Computed values

Calculations on HfZr2CN2 (#164) with DFT (PBEsol) yield a D(E) averaged from about 0.4 eV below to about 0.4 eV above EF of 0.290 states/eV per atom.
With DFT (LDA), we obtain for a P atom occupying a Se lattice site (next to 3 Mo) in TaMoSe4 (#187) (1 in every 16 substituted) (remark: doubtful) a D(E) averaged from about 0.4 eV below to about 0.4 eV above EF of 0.471 states/eV per atom.
Calculations on a neutral Se interstitial in 1T-platinum(IV) selenide (biaxial ε∥ = +2.4% on (0001), 27 atoms/cell) with rev-vdW-DF2 yield a D(E) averaged from about 0.4 eV below to about 0.4 eV above EF of 0.350 states/eV per atom.
With PBE+U, we obtain for Cs2CuF6 (#225) (remark: doubtful: the average over energy may be far from the value at the Fermi level itself, and can even change the other way) a D(E) averaged from about 0.4 eV below to about 0.4 eV above EF of 0.461 states/eV per atom and a spin polarization near the Fermi level of 59.89 %.
With rev-vdW-DF2, we obtain for a neutral In interstitial in InLiO (P4/mmm) (24-atom cell) a D(E) averaged from about 0.4 eV below to about 0.4 eV above EF of 0.147 states/eV per atom.
Calculations on HfNb2CN2 (#164) with DFT (PBEsol) yield a D(E) averaged from about 0.4 eV below to about 0.4 eV above EF of 0.365 states/eV per atom.
Calculations on BaSrBi6 (P4/mmm) with DFT (PBE) yield a D(E) averaged from about 0.4 eV below to about 0.4 eV above EF of 0.569 states/eV per atom.
Calculations on GeSn7 (P-43m) with DFT (LDA) yield a D(E) averaged from about 0.4 eV below to about 0.4 eV above EF of 0.117 states/eV per atom.
With TPSS, we obtain for a B atom occupying a N lattice site (site 2 of 2) in beta-niobium subnitride (with 16.7% boron) a D(E) averaged from about 0.4 eV below to about 0.4 eV above EF of 0.394 states/eV per atom.
Calculations on a Fe atom occupying a W lattice site in TaWS4 (#187) (1 in every 4 substituted) with PBE+D3(BJ) yield a D(E) averaged from about 0.4 eV below to about 0.4 eV above EF of 0.472 states/eV per atom, a spin polarization near the Fermi level of 17.85 %, a cell spin magnetic moment of 1.615 Bohr magnetons and a highest spin magnetic moment among all atomic sites of 1.412 Bohr magnetons.
With DFT (PBEsol), we obtain for vanadium(IV) carbide (#71) a D(E) averaged from about 0.4 eV below to about 0.4 eV above EF of 0.539 states/eV per atom, a polarization-averaged intraband plasma energy of 6.266 eV and a ρ0λ averaged over transport directions of 6.289 10⁻¹⁶ Ω m².
With DFT (PBEsol), we obtain for W3Mo2Si10 (Fmmm) a D(E) averaged from about 0.4 eV below to about 0.4 eV above EF of 0.123 states/eV per atom.